1. hydroxylated ZrO2(-111) in the monoclinic phase, with 4.5 bridging OH/nm², reaction [C2H5O]* + Ru(tmm)(CO)3 → [C2H5O]Ru(tmm)(CO)2* + CO (Ru(tmm)(CO)3 = tricarbonyl(trimethylenemethane)ruthenium) at a full inhibitor layer of ethanol (bound by EtOH + OH* → C2H5O* + H2O; 4.5 per nm²), supercell area of 1.33 nm²: r2SCAN+rVV10 (remark: not checked against measurements; an unconfirmed saddle) transition-state energy (relative to the separated reactants) 1.76 eV, activation barrier (from the adsorbed state) 2.30 eV
2. amorphous MoO3, OH coverage 4.1 nm⁻² (native MoOx model), reaction Ru(tmm)(CO)3 → Ru(tmm)(CO)2* + CO (Ru(tmm)(CO)3 = tricarbonyl(trimethylenemethane)ruthenium) at a full inhibitor layer of pyridine (bound by pyridine → C5H4N* + H*; 2.0 per nm²), supercell area of 1.46 nm²: optB88-vdW//r2SCAN+rVV10 (remark: not checked against measurements; its electronic state is in doubt; one patch of a glass that a learned potential made) transition-state energy (relative to the separated reactants) 0.58 eV, shift of the transition-state energy by the inhibitor (inhibited less uninhibited surface, each at its best site) 0.09 eV, reaction energy (from the separated reactants to the adsorbed products) 0.28 eV, reaction energy (from the separated reactants to the separated products) 0.71 eV
3. bare TiN(100), reaction MoCl5 → MoCl4* + Cl* at a full inhibitor layer of 2,2,6,6-tetramethyl-3,5-heptanedione (enol) (bound by Hthd → C11H19O2* + ½ H2; 1.7 per nm²), less one molecule per cell,, 1.78 nm² cell: r2SCAN+rVV10 (remark: not checked against measurements; its electronic state is in doubt) transition-state energy (relative to the separated reactants) -5.83 eV, activation barrier (from the adsorbed state) 0.88 eV, shift of the transition-state energy by the inhibitor (inhibited less uninhibited surface, each at its best site) -0.20 eV, reaction energy (from the separated reactants to the adsorbed products) -6.62 eV
4. clean copper (111) surface, reaction RuO4 → RuO4* (between the inhibitors) at a full inhibitor layer of octylphosphonic acid (bound by OctPO3H2 → PC8H18O3* + ½ H2; 5.4 per nm²), less one molecule per cell,, supercell area of 1.48 nm²: r2SCAN+rVV10 (remark: not checked against measurements; the inhibitors move aside, over an unknown barrier; the reference layer relaxed to a lower form; the top may be a constrained point on the way into the layer) transition-state energy (relative to the separated reactants) -0.30 eV, activation barrier (from the adsorbed state) 0.31 eV
5. clean tungsten (110) surface, reaction [C6H5N]H* + Mo(NtBu)2(NMe2)2 → [C6H5N]Mo(NtBu)2(NMe2)* + HNMe2 (Mo(NtBu)2(NMe2)2 = bis(tert-butylimido)bis(dimethylamido)molybdenum) at a full inhibitor layer of aniline (bound by aniline → C6H6N* + ½ H2; 2.7 per nm²), supercell area of 1.48 nm²: rev-vdW-DF2//r2SCAN+rVV10 (remark: not checked against measurements; from a constrained structure, not a true saddle) transition-state energy (relative to the separated reactants) 0.50 eV, activation barrier (from the adsorbed state) 1.41 eV
6. clean ruthenium (0001) surface, reaction [C3H5O]* + Ru(tmm)(CO)3 → [C3H5O]Ru(tmm)(CO)2* + CO (Ru(tmm)(CO)3 = tricarbonyl(trimethylenemethane)ruthenium) at a full inhibitor layer of acetone (bound by acetone → C3H5O* + ½ H2; 4.4 per nm²), less one molecule per cell,, supercell area of 1.57 nm²: rev-vdW-DF2//r2SCAN+rVV10 (remark: not checked against measurements; a lower path may exist; the top may be a constrained point on the way into the layer) transition-state energy (relative to the separated reactants) -0.11 eV
7. F-terminated amorphous HfO2 (6.7 F nm⁻²), reaction MoCl5 → MoCl4* + Cl* at a full inhibitor layer of (dimethylamino)trimethylsilane (bound by SiMe3(NMe2) + F* → C2H6N* + SiC3H9F; 2.5 per nm²), supercell area of 1.19 nm²: rev-vdW-DF2//r2SCAN+rVV10 (remark: not checked against measurements; one patch of a glass that a learned potential made; the slab has a lower form) transition-state energy (relative to the separated reactants) 0.11 eV, activation barrier (from the adsorbed state) 0.90 eV, shift of the transition-state energy by the inhibitor (inhibited less uninhibited surface, each at its best site) 1.33 eV
8. clean cobalt (0001) surface, reaction [C2H5O]* + MoCl5 → Cl* + [C2H5O]MoCl4* at a full inhibitor layer of ethanol (bound by EtOH → C2H5O* + ½ H2; 5.4 per nm²), less one molecule per cell,, supercell area of 1.47 nm²: r2SCAN+rVV10 (remark: not checked against measurements; from a constrained structure, not a true saddle; the reference layer relaxed to a lower form) transition-state energy (relative to the separated reactants) -2.60 eV, activation barrier (from the adsorbed state) 1.26 eV
9. amorphous WO3 with 4.1 OH per nm² (a model of tungsten's native oxide), carrying the product of Mo(C6H6)2 → Mo(C6H6)* + C6H6, reaction Mo(C6H6)* + H2 → Mo(H2)* + C6H6, supercell area of 1.46 nm²: optB88-vdW//r2SCAN+rVV10 (remark: not checked against measurements; a lower path may exist; one patch of a glass that a learned potential made; the precursor's own reaction is doubtful; the products lie above the transition state; the reference surface relaxed to a lower form) transition-state energy (relative to the separated reactants) 0.43 eV
10. amorphous Al2O3 with 7.2 OH/nm², reaction O-[C3H9Si]* + InCp → O-In* + [C3H9Si]C5H5 (InCp = (cyclopentadienyl)indium) at a full inhibitor layer of (dimethylamino)trimethylsilane (bound by SiMe3(NMe2) + H* → SiC3H9* + C2H7N; 2.7 per nm²), less one molecule per cell,, supercell area of 1.11 nm²: HSE06-D3(BJ)//r2SCAN+rVV10 (remark: not checked against measurements; one patch of a glass that a learned potential made; the slab has a lower form) transition-state energy (relative to the separated reactants) 1.50 eV, activation barrier (from the adsorbed state) 2.49 eV, reaction energy (from the separated reactants to the adsorbed products) 0.79 eV, reaction energy (from the separated reactants to the separated products) 1.77 eV
11. native cobalt oxide, modelled as wurtzite CoO(0001) with 5.7 bridging OH/nm², reaction O-H* + MoO2Cl2 → O-MoO2Cl* + HCl at a full inhibitor layer of acetylacetone (enol) (bound by Hacac + OH* → C5H7O2* + H2O; 2.8 per nm²), less one molecule per cell,, supercell area of 1.40 nm²: optB88-vdW//r2SCAN+rVV10 (remark: not checked against measurements; from a constrained structure, not a true saddle; other bonds change too; the true top may be higher; this method nearly closes the oxide's gap) transition-state energy (relative to the separated reactants) -2.07 eV, shift of the transition-state energy by the inhibitor (inhibited less uninhibited surface, each at its best site) -0.64 eV
12. amorphous Si3N4 with 4.3×10¹⁴ cm⁻² NH2 and 4.3×10¹⁴ cm⁻² NH, reaction [C6H5O]* + Hf(NMe2)4 → NMe2* + [C6H5O]Hf(NMe2)3 (Hf(NMe2)4 = tetrakis(dimethylamido)hafnium) at a full inhibitor layer of phenol (bound by phenol → C6H5O* + H*; 1.7 per nm²), supercell area of 1.16 nm²: r2SCAN+rVV10 (remark: not checked against measurements; from a constrained structure, not a true saddle; its edge-sharing tetrahedra may be unusually reactive; one patch of a glass that a learned potential made; the slab has a lower form) transition-state energy (relative to the separated reactants) 0.79 eV, activation barrier (from the adsorbed state) 1.92 eV
13. clean molybdenum (110) surface, reaction [C4H11O3Si]H* + MoO2Cl2 → [C4H11O3Si]MoO2Cl* + HCl at a full inhibitor layer of butyltrihydroxysilane (bound by Si(nBu)(OH)3 → SiC4H11O3* + ½ H2; 5.2 per nm²), supercell area of 1.54 nm²: r2SCAN+rVV10 (remark: not checked against measurements; from a constrained structure, not a true saddle; the reference layer relaxed to a lower form; the top may be a constrained point on the way into the layer) transition-state energy (relative to the separated reactants) 0.52 eV
14. amorphous SiO2 with 4.1 OH/nm², reaction O-H* + Al(iBu)3 → O-Al(iBu)2* + isobutane (Al(iBu)3 = triisobutylaluminium) at a full inhibitor layer of (dimethylamino)trimethylsilane (bound by SiMe3(NMe2) + H* → SiC3H9* + C2H7N; 2.8 per nm²), supercell area of 1.45 nm²: HSE06-D3(BJ)//r2SCAN+rVV10 (remark: not checked against measurements; one patch of a glass that a learned potential made; the slab has a lower form) transition-state energy (relative to the separated reactants) 1.10 eV, activation barrier (from the adsorbed state) 1.91 eV, shift of the transition-state energy by the inhibitor (inhibited less uninhibited surface, each at its best site) 2.21 eV, reaction energy (from the separated reactants to the adsorbed products) -1.88 eV, reaction energy (from the separated reactants to the separated products) -1.43 eV
15. hydroxyl-covered hexagonal La2O3(0001) (OH coverage 10.0 nm⁻²), reaction O-H* + HfCl4 → O-HfCl3* + HCl at a full inhibitor layer of butanethiol (bound by BuSH + OH* → C4H9S* + H2O; 5.8 per nm²), supercell area of 1.20 nm²: r2SCAN+rVV10 (remark: not checked against measurements; a higher saddle may lie on the way; from a constrained structure, not a true saddle; other bonds change too; the slab has a lower form; the surface has many forms, and lower ones may exist) transition-state energy (relative to the separated reactants) 1.65 eV, activation barrier (from the adsorbed state) 2.00 eV, shift of the transition-state energy by the inhibitor (inhibited less uninhibited surface, each at its best site) 4.13 eV
16. bare (001) surface of tetragonal β-Mo2N-type W2N, reaction Ru(EtCp)2 → C14H17Ru* + H* (by C-H scission, with the H going to the surface's N; Ru(EtCp)2 = bis(ethylcyclopentadienyl)ruthenium), supercell area of 1.46 nm²: RPBE//r2SCAN+rVV10 (remark: r2SCAN+rVV10 missed its lab check on barriers; crowded by its periodic images; its electronic state is in doubt; the slab has a lower form) transition-state energy (relative to the separated reactants) 1.71 eV
17. clean iridium (111) surface, reaction HfCl4 → HfCl3* + Cl* at a full inhibitor layer of aniline (bound by aniline → aniline*; 1.3 per nm²), less one molecule per cell,, supercell area of 1.59 nm²: optB88-vdW//r2SCAN+rVV10 (remark: not checked against measurements) transition-state energy (relative to the separated reactants) -1.52 eV, activation barrier (from the adsorbed state) 0.51 eV, shift of the transition-state energy by the inhibitor (inhibited less uninhibited surface, each at its best site) -0.22 eV, reaction energy (from the separated reactants to the adsorbed products) -1.71 eV
18. GaN(0001) with 75% of the surface Ga atoms bearing OH and 25% bearing H2O, reaction MoF6 → MoF5* + F*, supercell area of 1.05 nm²: ωB97M-V//r2SCAN+rVV10 (remark: r2SCAN+rVV10 missed its lab check on barriers; other bonds change too; the polar slab has an unscreened field; the saddle may be that of another motion; the slab has a lower form) transition-state energy (relative to the separated reactants) -0.32 eV
19. Si0.5Ge0.5(100) whose mixed Si-Ge dimers bear OH on Si and H on Ge, on alternating sides of the row, reaction O-[C3H9Si]* + HfCl4 → O-HfCl3* + [C3H9Si]Cl at a full inhibitor layer of (dimethylamino)trimethylsilane (bound by SiMe3(NMe2) + H* → SiC3H9* + C2H7N; 3.3 per nm²), supercell area of 1.22 nm²: r2SCAN+rVV10 (remark: not checked against measurements; a higher saddle may lie on the way; one random arrangement of the alloy) transition-state energy (relative to the separated reactants) 2.31 eV, activation barrier (from the adsorbed state) 2.67 eV